When a neutral N vacancy (VN) in Li$_{3}$SrMnN$_{3}$ (R$\bar{3}$) is calculated with r2SCAN with the RPA's correction, the formation energy of a neutral N vacancy including the random phase approximation correction is 2.51 eV.
We ran r2SCAN with the RPA's correction on a neutral N vacancy (VN) in Tm$_{4}$HfN$_{5}$ (I4/m) and found that its formation energy of a neutral N vacancy including the random phase approximation correction is 4.45 eV.